Compound & Symmetry & Functional & Result & measured \\
\hline
orthorhombic Cs$_{3}$AlSb$_{2}$ & Ibam, #72 & r²SCAN+rVV10 shifted to the HSE06 gap & refractive index at long wavelengths 2.66; electronic permittivity 7.05; refractive index at 589 nm 3.05; birefringence at long wavelengths 0.216; birefringence at 589 nm 0.402; onset of direct absorption at 1 per μm 1.57 eV & - \\
trigonal ScPaGeO$_{6}$ & P$\bar{3}$1c, #163 & r²SCAN shifted to the HSE06 gap & refractive index at long wavelengths 2.03; electronic permittivity 4.12; refractive index at 589 nm 2.07; birefringence at long wavelengths 0.022; birefringence at 589 nm 0.022; Abbe number 37 & - \\
YMnCrO6 & P-31c, No. 163 & r²SCAN+U shifted to the HSE06 gap & refractive index at long wavelengths 2.59; electronic permittivity 6.69; refractive index at 589 nm 3.26; birefringence at long wavelengths 0.147; birefringence at 589 nm 0.005; onset of direct absorption at 1 per μm 1.90 eV & - \\
tetragonal Ag$_{2}$BeSiS$_{4}$ & I$\bar{4}$, #82 & r²SCAN shifted to the HSE06 gap & refractive index at long wavelengths 2.38; electronic permittivity 5.68; refractive index at 589 nm 2.49; birefringence at long wavelengths 0.078; birefringence at 589 nm 0.087; Abbe number 18 & - \\
rhombohedral AgBi$_{2}$VO$_{6}$ & R3, #146 & r²SCAN shifted to the HSE06 gap & refractive index at long wavelengths 2.56; electronic permittivity 6.56; refractive index at 589 nm 2.81; birefringence at long wavelengths 0.291; birefringence at 589 nm 0.449; Abbe number 5.4 & - \\
rhombohedral Tl$_{2}$Pb(SeO$_{4}$)$_{2}$ & R$\bar{3}$m, #166 & r²SCAN+rVV10 shifted to the HSE06 gap & refractive index at long wavelengths 2.02; electronic permittivity 4.09; refractive index at 589 nm 2.07; birefringence at long wavelengths 0.033; birefringence at 589 nm 0.037; Abbe number 28 & - \\
orthorhombic Na$_{2}$Mo$_{2}$O$_{7}$ & Cmce, #64 & r²SCAN shifted to the HSE06 gap & refractive index at long wavelengths 1.96; electronic permittivity 3.83; refractive index at 589 nm 2.01; birefringence at long wavelengths 0.093; birefringence at 589 nm 0.104; Abbe number 24 & - \\
monoclinic C$_{7}$H$_{6}$N$_{2}$O$_{3}$ & P2$_{1}$/c, #14 & r²SCAN+rVV10 shifted to the HSE06 gap & refractive index at long wavelengths 1.88; electronic permittivity 3.52; refractive index at 589 nm 1.97; birefringence at long wavelengths 0.518; birefringence at 589 nm 0.609; Abbe number 10 & - \\
Na3Mg2MoO6 & C2/m & r²SCAN+U shifted to the HSE06 gap & refractive index at long wavelengths 1.96; electronic permittivity 3.84; refractive index at 589 nm 2.09; birefringence at long wavelengths 0.145; birefringence at 589 nm 0.294; onset of direct absorption at 1 per μm 2.02 eV & - \\
orthorhombic SrPb$_{2}$UO$_{8}$ & Cmmm, #65 & r²SCAN shifted to the HSE06 gap & refractive index at long wavelengths 2.20; electronic permittivity 4.85; refractive index at 589 nm 2.36; birefringence at long wavelengths 0.178; birefringence at 589 nm 0.199; onset of direct absorption at 1 per μm 2.25 eV & - \\
monoclinic CuSbBO$_{5}$ & C2/c, #15 & r²SCAN shifted to the HSE06 gap & refractive index at long wavelengths 1.88; electronic permittivity 3.55; refractive index at 589 nm 1.93; birefringence at long wavelengths 0.176; birefringence at 589 nm 0.201; Abbe number 25 & - \\
BaTi6O13 & P-1 & r²SCAN shifted to the HSE06 gap & refractive index at long wavelengths 2.27; electronic permittivity 5.13; refractive index at 589 nm 2.35; birefringence at long wavelengths 0.056; birefringence at 589 nm 0.062; Abbe number 21 & - \\
Na2PbHgBr6 & R3 & r²SCAN+rVV10 shifted to the HSE06 gap & refractive index at long wavelengths 2.05; electronic permittivity 4.20; refractive index at 589 nm 2.17; birefringence at long wavelengths 0.010; birefringence at 589 nm 0.007; Abbe number 9.6 & - \\
Ti2O3 & P-1 & r²SCAN+U shifted to the HSE06 gap & refractive index at long wavelengths 2.42; electronic permittivity 5.84; refractive index at 589 nm 2.86; birefringence at long wavelengths 0.100; birefringence at 589 nm 0.431; onset of direct absorption at 1 per μm 1.76 eV & Ti2O3 (R-3c): electronic permittivity = 27.7 (along c, IR reflectance oscillator fit) \\
La3CrTi3O12 & P1 & r²SCAN+U shifted to the HSE06 gap & refractive index at long wavelengths 2.24; electronic permittivity 5.04; refractive index at 589 nm 2.32; birefringence at long wavelengths 0.026; birefringence at 589 nm 0.027; Abbe number 21 & - \\
monoclinic Bi$_{14}$O$_{16}$(SO$_{2}$)(SO$_{4}$)$_{4}$ & C2, #5 & r²SCAN shifted to the HSE06 gap + SOC & refractive index at long wavelengths 2.22; electronic permittivity 4.93; refractive index at 589 nm 2.29; birefringence at long wavelengths 0.126; birefringence at 589 nm 0.205; onset of direct absorption at 1 per μm 1.76 eV & - \\
TlSrAlF6 & Imma & r²SCAN shifted to the HSE06 gap & refractive index at long wavelengths 1.55; electronic permittivity 2.41; refractive index at 589 nm 1.57; birefringence at long wavelengths 0.008; birefringence at 589 nm 0.010; Abbe number 50 & - \\
triclinic Na$_{6}$Cu$_{9}$(PO$_{4}$)$_{8}$ & P$\bar{1}$, #2 & r²SCAN shifted to the HSE06 gap & refractive index at long wavelengths 1.73; electronic permittivity 2.99; refractive index at 589 nm 1.76; birefringence at long wavelengths 0.065; birefringence at 589 nm 0.079; Abbe number 26 & - \\
monoclinic CsRh$_{3}$S$_{5}$ & C2/m, #12 & r²SCAN shifted to the HSE06 gap & refractive index at long wavelengths 3.46; electronic permittivity 12.0; refractive index at 589 nm 4.73; birefringence at long wavelengths 0.320; birefringence at 589 nm 1.121; onset of direct absorption at 1 per μm 1.55 eV & - \\
BaMoN3 & C2/m & r²SCAN shifted to the HSE06 gap & refractive index at long wavelengths 3.09; electronic permittivity 9.53; refractive index at 589 nm 2.93; birefringence at long wavelengths 1.022; birefringence at 589 nm 1.193; onset of direct absorption at 1 per μm 1.28 eV & - \\
monoclinic C$_{2}$H$_{12}$ClNNa$_{2}$O$_{8}$P$_{2}$ & P2$_{1}$/m, #11 & r²SCAN+rVV10 shifted to the HSE06 gap & refractive index at long wavelengths 1.56; electronic permittivity 2.43; refractive index at 589 nm 1.57; birefringence at long wavelengths 0.046; birefringence at 589 nm 0.047; Abbe number 68 & - \\
orthorhombic Rb$_{2}$UOS$_{3}$ & Immm, #71 & r²SCAN shifted to the HSE06 gap + SOC & refractive index at long wavelengths 2.39; electronic permittivity 5.69; refractive index at 589 nm 2.57; birefringence at long wavelengths 0.476; birefringence at 589 nm 0.722; onset of direct absorption at 1 per μm 1.43 eV & - \\
monoclinic CaSnSiS$_{4}$ & P2$_{1}$/m, #11 & r²SCAN+rVV10 shifted to the HSE06 gap & refractive index at long wavelengths 2.55; electronic permittivity 6.50; refractive index at 589 nm 2.73; birefringence at long wavelengths 0.149; birefringence at 589 nm 0.220; onset of direct absorption at 1 per μm 3.18 eV & - \\
tetragonal Zr$_{3}$Pd$_{4}$Bi$_{2}$Sb$_{2}$ & I$\bar{4}$2m, #121 & r²SCAN shifted to the HSE06 gap & refractive index at long wavelengths 4.23; electronic permittivity 17.9; refractive index at 589 nm 5.49; birefringence at long wavelengths 0.119; birefringence at 589 nm 0.365; onset of direct absorption at 1 per μm 1.34 eV & - \\